Calculated properties

At the GGA-PBEsol level, the band of the rock of CH3 bonded to Si (mixed with the antisymmetric Si-C stretch of CH3 bonded to Si; the lower in wavenumber of 2 such; 2 modes per cell) at the reacting site after the step O-H* + SiMe3(NMe2) → O-SiMe3* + HNMe2 on hydroxyl-terminated monoclinic HfO<sub>2</sub>(-111) with 2.3 terminal and 2.3 bridged OH per nm² (lateral cell size 1.3 nm²) (remark: not checked against measurements; the product may have lower forms) shows an infrared band strength per cell for out-of-plane polarisation of 2.1 km/mol.
According to PBEsol ΔSCF on r2SCAN+rVV10 geometries, a C atom (in C4H12NSi; bonded to 2 H, N and C; one of 2 alike) of the adsorbed product of the step SiH2(NEt2)2 → SiH2(NEt2)* + NEt2* on bare TiN(100) surface (adsorption density 0.86 nm⁻²) (remark: not checked against measurements; the program warned about the relaxation's electronic state; the product may have lower forms; the hole is probably overscreened in this small cell) has a core-level C 1s binding-energy shift (relative to C bonded to 2 H, N and C in gaseous SiH2(NEt2)2, after adding the adsorbate-free surface's work function) of -1.35 eV.
At the RPBE//rev-vdW-DF2 level, CH3CCH adsorbed on Al/Cu-terminated η2-CuAl(001) (axes b < c < a) (remark: the same calculation in rev-vdW-DF2 missed its lab check on binding energies) shows a harmonic ΔG<sub>ads</sub> at 200 °C, 10 Pa of -0.07 eV, a harmonic ΔG<sub>ads</sub> at 300 °C, 10 Pa of 0.19 eV and a harmonic ΔG<sub>ads</sub> at 400 °C, 10 Pa of 0.44 eV.
At the GGA-PBEsol level, polar o-HfO<sub>2</sub> with 6.25% of the cations replaced by Lu and 1.56% of the O sites left vacant as compensation (ε<sub>biax</sub> = -2%, (001) film, one Hf<sub>30</sub>Lu<sub>2</sub>O<sub>63</sub> SQS, monodomain, axes: 1 long, 3 along P (P = 0 in fluorite)) (remark: not checked against measurements) shows an elastic constant C<sub>44</sub> of 88 GPa, an elastic constant C<sub>55</sub> of 93 GPa and an elastic constant C<sub>66</sub> of 135 GPa.
According to r2SCAN+rVV10, the etch step *RuO2 + *Cl → RuO2Cl(g) (the Ru is an adatom, and takes Cl from the terrace) on (10-10) surface of ruthenium carrying 1.1 Cl per nm² on the terrace (lateral cell area of 0.92 nm²) (remark: its electronic state is in doubt; r2SCAN+rVV10's magnetism here may be an artefact) has a Ru-Cl separation at the saddle point (bond formed in the reaction) of 3.17 Å, a Ru-Cl separation at the saddle point (bond broken in the reaction) of 3.62 Å and a lower bound for the TS imaginary mode (magnitude) of 64 cm-1.
According to r²SCAN, a Zn atom (bonded to 4 O; 3.14 Å from the defect) at interstitial H (charge -1; as a hydroxyl; nearest metals Zn at 2.4 Å, Zn at 2.5 Å, Zn at 2.6 Å, Zn at 2.6 Å and Zn at 2.8 Å) in amorphous Ga-Zn-O with Ga:Zn = 1:5 (remark: not checked against measurements; a learned potential made the glass; it may ionize in a larger cell; metals trap two of the electrons, and in HSE06 such forms are almost never as stable as charge +1; includes a lasting rearrangement of the glass; without the cell's charged background, about 0.2 eV higher per unit of positive charge; with the core hole its sign may differ) has an initial-state Zn 1s binding energy relative to the average for zinc in the defect-free film of 0.11 eV and a defect-induced initial-state shift in the Zn 1s binding energy of the same atom of 0.34 eV.
According to r2SCAN+rVV10, the band of the antisymmetric deformation of CH3 bonded to C (mixed with the scissor of CH2 bonded to C and N; 5 modes per cell) at the reacting site after the step O-H* + SiMe3(NEt2) → O-SiMe2(NEt2)* + CH4 on amorphous SiO2 with 4.1 OH per nm² (1.5 nm² cell) (remark: such values missed their lab check in r2SCAN+rVV10; one small patch, and a learned potential made the glass; the product may have lower forms) has a mean harmonic wavenumber weighted by IR intensity of 1488 cm-1 and a harmonic frequency with H replaced by D of 1080 cm-1.
According to HSE06 on r2SCAN geometries, an O atom (bonded to 2 In and 2 Zn; 3.35 Å from the defect) at an O vacancy (charge 0; the missing O was bonded to 2 In and 2 Zn; nearest metals Zn at 2.1 Å, Zn at 2.2 Å, In at 2.3 Å, In at 2.6 Å and Zn at 3.3 Å) in amorphous In-Zn-O with In:Zn = 1:2 (remark: such values missed their lab check; a learned potential made the glass) has a nuclear quadrupole coupling constant C_Q of ¹⁷O of 3.09 MHz.
At the PBE0-D3(BJ)//ωB97X-D3(BJ) level, gaseous Nb(tBu)F4 (name: (tert-butyl)tetrafluoroniobium) (remark: not checked against measurements) shows an ionisation energy (vertical) of 9.82 eV, a vertical electron affinity (VEA) of 1.03 eV, an adiabatic electron affinity of 1.58 eV and an anion VDE of 2.08 eV.
According to r²SCAN, an O atom (bonded to 1 Ga and 3 Zn; 3.28 Å from the defect) at interstitial H (charge -1; as a hydroxyl; nearest metals Zn at 2.3 Å, Zn at 2.4 Å, Ga at 2.6 Å, Zn at 2.9 Å and Ga at 2.9 Å) in amorphous Ga-Zn oxide (Ga:Zn = 1:1) (remark: such values missed their lab check; a learned potential made the glass; metals trap two of the electrons; includes a lasting rearrangement of the glass) has a nuclear quadrupole coupling constant C_Q of ¹⁷O of -2.54 MHz and a quadrupole asymmetry parameter η of 0.76.
At the binary-encounter-Bethe (BEB) theory on Hartree-Fock orbitals with an ωB97M-V threshold level, gaseous BMe2(OPh) (name: dimethyl(phenoxy)borane) (remark: not checked against measurements) shows a 10 eV total electron ionisation (EI) cross-section of 0.326 Å², a 12 eV total electron ionisation (EI) cross-section of 1.03 Å², a 15 eV total electron ionisation (EI) cross-section of 2.60 Å², a 20 eV total electron ionisation (EI) cross-section of 6.83 Å², a 30 eV total electron ionisation (EI) cross-section of 13.5 Å² and a 50 eV total electron ionisation (EI) cross-section of 19.3 Å².
According to r2SCAN+rVV10, the band of the Ga-O stretch of O bonded to Ga and Mo (mixed with the Mo-O stretch of O bonded to Ga and Mo; one mode per cell) at the reacting site before the step O-MoO2Cl* + H2O → O-MoO2(OH)* + HCl (earlier: MoO2Cl2 binds at O-H and loses Cl as HCl) on amorphous InGaZnO4 with 6.9 OH per nm² (1.2 nm² cell) (remark: one small patch, and a learned potential made the glass; less sure, as it couples to atoms that were held) has a fraction of the band's vibrational character from the assigned motion of 65 %.